DFT results

compound  symmetry  system  theory  ¹⁴N isotropic hyperfine coupling constant [MHz]  ¹⁴N anisotropic hyperfine constant b (A∥ = a + 2b) [MHz]  ¹⁴N nuclear quadrupole coupling constant [MHz]  Voronoi atomic spin population ρ [electrons]
β-Si₃N₄  P6₃/m, no. 176  silicon on the nitrogen site, charge +2, spin 1/2, on the N site with 3 Si at a mean 1.73 Å, about C1 symmetry, nucleus: N with 3 Si at 1.71 to 1.74 Å, 2.97 Å from the atom with the most spin  PBEsol on HSE06 geometries  10.3  3.89  -1.60  0.077